transition-state theory on HSE06-D3(BJ)//r2SCAN+rVV10 run on amorphous Si3N4 with 4.3 NH2 and 4.3 NH per nm², carrying the product of N-H* + Ru(acac)2(CO)2 → N-Ru(acac)(CO)2* + Hacac, reaction Ru(acac)(CO)2* + H2 → RuH(CO)2* + Hacac, 2.33 nm² cell, gas at 10 Pa (remark: not checked against measurements; its edge-sharing tetrahedra may be unusually reactive; one patch of a glass that a learned potential made; the precursor's own reaction is doubtful; the slab has a lower form) finished: log10 of net reaction events per site per second at 150 °C, disregarding competing reactions = -5.1, log10 of net reaction events per site per second at 250 °C, disregarding competing reactions = -3.7, log10 of net reaction events per site per second at 350 °C, disregarding competing reactions = -2.7, log10 of net reaction events per site per second at 450 °C, disregarding competing reactions = -2.0